r2SCAN+rVV10 run on cubic LiHf₂S₄ in Fd3̄m, #227 finished: bulk modulus B0 = 68 GPa
r2SCAN+U run on triclinic LiNd₃CuHf(SO₄)₄(TeO₃)₄ in P1, #1 finished: bulk modulus B0 = 52 GPa